Simulation summary

We ran GAM on BaSr₂NiS₃O (space group C2/c) (remark: doubtful: it includes the strain energy of another functional's geometry) and found that its ΔH_mix relative to BaSr₂NiO₄ (C2/c) and BaSr₂NiS₄ (C2/c) is 90.77 meV/atom.